{"formula": "1T-TiTe2", "sg": "#164", "experiment": "density = 6.34 g/cm³ (hexagonal)", "xc": "vdW-DF3-opt2", "crystallographic density D_x [g/cm³]": 6.38, "energy relative to competing phases [meV atom⁻¹]": -28, "total density of states (TDOS) at E_F [per eV per atom]": 0.51}
{"formula": "monoclinic Cu2YO4", "sg": "#15", "xc": "r2SCAN+U", "largest local moment [Bohr magnetons]": 0.64, "net magnetization [T]": 0.00, "FM stabilisation energy against the most favourable competing order [meV per magnetic atom]": -2}
{"formula": "tetragonal HgMgSi2P4", "sg": "#82", "xc": "DFT-r2SCAN", "magnetic moment [Bohr magnetons per atom]": 0.00}
{"formula": "triclinic Rh3Cr3S8", "sg": "#2", "xc": "DFT-r2SCAN", "bulk modulus B_0 [GPa]": 99}
{"formula": "monoclinic CdAgNaSe2", "sg": "#10", "xc": "DFT-r2SCAN", "average volume per atom [Å³ per atom]": 24.1}
{"formula": "monoclinic Mo2SrTeO9", "sg": "#4", "xc": "DFT-r2SCAN", "crystallographic density D_x [g/cm³]": 5.11, "energy relative to competing phases [meV atom⁻¹]": 31, "atomization energy per atom [eV atom⁻¹]": 5.26}
{"formula": "CuAl2-type Cr2B(312)", "case": "spin-unpolarized", "xc": "DFT-r2SCAN", "γ_surf [J m-2]": 3.79}
{"formula": "tetragonal Sc2BiO2", "sg": "#139", "xc": "the RPA on formation and cohesion (on r2SCAN's orbitals)", "E_coh (RPA) [eV atom⁻¹]": 5.80, "energy of formation from the elements within the RPA [eV atom⁻¹]": -2.74}
{"formula": "hexagonal Ga3Ti10Sb3(10-10)", "sg": "#189", "xc": "DFT-r2SCAN", "work function φ [eV]": 4.40}
{"formula": "tetragonal NiCaN(102)", "sg": "#131", "case": "spin-unpolarized", "xc": "DFT-r2SCAN", "γ_surf [J m-2]": 1.54}
{"formula": "Hg2Cd2ZnSe5", "sg": "I-4m2", "xc": "G0W0@r2SCAN", "lowest direct r2SCAN+G0W0 bandgap [eV]": 0.72, "lowest direct bandgap relative to the fundamental bandgap (one-shot GW from r2SCAN) [eV]": 0.00}
{"formula": "half-Heusler CoMnSb(210)", "xc": "DFT-r2SCAN", "work function φ [eV]": 4.42}